Simulation summary

compound  space group  theory  remark  result
B3 MgS  -  DFT (PBEsol)  -  shear modulus (Hill average) 18.22 GPa; Young's modulus (Hill average) 49.53 GPa; elastic constant C11 71.24 GPa; elastic constant C12 52.07 GPa; elastic constant C44 27.99 GPa; Poisson's ratio (Hill average) 0.359
Mn3Co3Si2  R3m, #160  PET-OMat-S (machine-learned potential)  -  shear modulus (Hill average) 102.5 GPa; Young's modulus (Hill average) 263.9 GPa; elastic constant C11 373.9 GPa; elastic constant C12 137.3 GPa; elastic constant C13 109.3 GPa; elastic constant C33 403.7 GPa
ScAgSe2  P-3m1  DFT (r2SCAN)  -  shear modulus (Hill average) 21.70 GPa; Young's modulus (Hill average) 58.91 GPa; elastic constant C11 113.0 GPa; elastic constant C12 49.37 GPa; elastic constant C13 46.85 GPa; elastic constant C33 108.5 GPa
AsP5  Cm, #8  PET-MAD-S 1.6+D3(BJ) (machine-learned potential)  -  shear modulus (Hill average) 19.40 GPa; Young's modulus (Hill average) 45.98 GPa; Poisson's ratio (Hill average) 0.185
Mg3Ni2PdGa3  P-6, #174  SevenNet-0 (machine-learned potential)  doubtful: it relaxed to a cell whose proportions differ from the given one's by over 8%  shear modulus (Hill average) 17.90 GPa; Young's modulus (Hill average) 50.22 GPa; highest zone-centre vibration of the computed cell 229.2 cm⁻¹; Poisson's ratio (Hill average) 0.403; longitudinal speed of sound in a polycrystal 4.308 km/s; transverse speed of sound in a polycrystal 1.736 km/s
K3Ag3As2  R-3m, #166  SevenNet-0+D3(BJ) (machine-learned potential)  -  shear modulus (Hill average) 10.87 GPa; Young's modulus (Hill average) 28.32 GPa; elastic constant C11 43.14 GPa; elastic constant C12 15.47 GPa; elastic constant C13 14.66 GPa; elastic constant C33 39.97 GPa
Cd4OSe3  Pmn21, #31  SevenNet-l3i5+D3(BJ) (machine-learned potential)  -  shear modulus (Hill average) 11.41 GPa; Young's modulus (Hill average) 32.16 GPa; highest zone-centre vibration of the computed cell 370.4 cm⁻¹; Poisson's ratio (Hill average) 0.409; longitudinal speed of sound in a polycrystal 3.574 km/s; transverse speed of sound in a polycrystal 1.400 km/s
Nb4Mn5Al  P4/mmm, #123  MACE-MPA-0 (machine-learned potential)  -  shear modulus (Hill average) 83.80 GPa; Young's modulus (Hill average) 219.9 GPa; elastic constant C11 329.7 GPa; elastic constant C12 134.0 GPa; elastic constant C13 122.2 GPa; elastic constant C33 338.2 GPa
LaRh4Ge2  P42/mnm, #136  PET-OMAD-S (machine-learned potential)  -  shear modulus (Hill average) 61.23 GPa; Young's modulus (Hill average) 163.4 GPa; elastic constant C11 216.3 GPa; elastic constant C12 148.0 GPa; elastic constant C13 124.5 GPa; elastic constant C33 256.4 GPa
Nb3C  Pmmn, #59  PET-MAD-S 1.6 (machine-learned potential)  -  shear modulus (Hill average) 86.44 GPa; Young's modulus (Hill average) 224.9 GPa; Poisson's ratio (Hill average) 0.301; longitudinal speed of sound in a polycrystal 6.218 km/s; transverse speed of sound in a polycrystal 3.317 km/s; elastic Debye temperature 443.8 K
LaTl2BiSe4  P2/m, #10  SOGGA11  -  shear modulus (Hill average) 17.03 GPa; Young's modulus (Hill average) 40.62 GPa; Poisson's ratio (Hill average) 0.193; longitudinal speed of sound in a polycrystal 2.487 km/s; transverse speed of sound in a polycrystal 1.535 km/s; elastic Debye temperature 160.8 K
Pt4Ag2SeS5  Cm, #8  PET-OMat-S+D3(BJ) (machine-learned potential)  -  shear modulus (Hill average) 26.78 GPa; Young's modulus (Hill average) 72.12 GPa; highest zone-centre vibration of the computed cell 350.4 cm⁻¹; energy of mixing from Pt2AgSe3 and Pt2AgS3 in the P-3m1 structure 3.079 meV/atom; Poisson's ratio (Hill average) 0.347; longitudinal speed of sound in a polycrystal 3.488 km/s